Computed values

According to DFT (PBE), TiZr2Se6 (space group Immm) has a magnetic moment of 0.06 μB/atom. According to PBE+D3(BJ), tetragonal Fe<sub>3</sub>SeTe<sub>2</sub> (space group P4mm) (-1.5% uniaxial strain parallel to [100]) has a volume of 19.2 Å³/atom. At the DFT (PBE) level, rhombohedral PbLi<sub>2</sub>TeO<sub>6</sub> (space group R3) shows a lowest optical phonon at the zone centre (negative if imaginary) of 137.1 cm⁻¹. At the DFT (PBEsol) level, rhombohedral CuK<sub>5</sub>Sb<sub>2</sub> (space group R-3m) (biaxially strained by +1.2% in the (0001) plane) shows a strain normal to the (0001) plane of -0.194 %. According to DFT (PBEsol), tetragonal Mg<sub>4</sub>As<sub>2</sub>S (space group P4/mmm) has a density of states within about 0.2 eV of the Fermi level of 0.406 states/eV per atom. According to PBE+U, CdSeO4 (space group Cmcm) (on the lattice of MgSeO4) has a calculated smallest direct gap of 1.918 eV. According to TPSS, triclinic In<sub>8</sub>GeSiO<sub>16</sub> (space group P-1) (at 6 gigapascals) (remark: doubtful) has a hole mass (harmonic mean over directions) of 5.190 m_e. According to PBE+D2, wurtzite SiGe (space group P63mc) has a calculated smallest direct gap of 0.442 eV. According to MACE-MPA-0 (machine-learned potential), tetragonal PtLi<sub>2</sub>H<sub>4</sub> (space group I4/mmm) has an elastic constant C44 of 11.05 GPa, a Poisson's ratio (Hill average) of 0.292, a longitudinal speed of sound in a polycrystal of 3.582 km/s, a transverse speed of sound in a polycrystal of 1.941 km/s and an elastic Debye temperature of 299.7 K. According to DFT (r2SCAN), tetragonal Th<sub>3</sub>Ge<sub>2</sub> (space group P4/mbm) (biaxially strained by -1.5% in the (001) plane) has a calculated band gap of 0.00 eV. At the MACE-MPA-0 (machine-learned potential) level, rhombohedral TaAlCr<sub>2</sub>Se<sub>6</sub> (space group R3) shows an elastic constant C44 of 41.71 GPa, a Poisson's ratio (Hill average) of 0.230, a longitudinal speed of sound in a polycrystal of 4.277 km/s, a transverse speed of sound in a polycrystal of 2.532 km/s and an elastic Debye temperature of 302.6 K. According to DFT (PBE), trigonal ordered W<sub>0.5</sub>Mo<sub>0.5</sub>N (space group P-3m1) has a lattice constant a of 2.854 Å, a lattice constant c of 5.749 Å, a density of 12.60 g/cm³, a mean distance to the nearest neighbour of 2.183 Å, a shortest distance from Mo to its first shell of neighbours of 2.193 Å and a longest distance from Mo to its first shell of neighbours of 2.193 Å.